MgZnO2 in space group Pmc2₁ with 3.12% Ce substitution on the Zn sublattice, 6.6×10²⁰ cm⁻³, neutral dopants arranged periodically in an ordered alloy, fixed undoped r2SCAN cell, without spin-orbit interaction
functional: TASK on r²SCAN geometries
remark: not checked against measurements
mean energy of the third-lowest majority-spin Ce f level in the conduction band (above the valence band edge): 5.07 eV
bottom of the third-lowest majority-spin Ce f level in the conduction band (above the valence band edge): 4.72 eV
top of the third-lowest majority-spin Ce f level in the conduction band (above the valence band edge): 5.55 eV
filling of the third-lowest majority-spin Ce f level in the conduction band: 0.0 %
share on Ce of the third-lowest majority-spin Ce f level in the conduction band: 88 %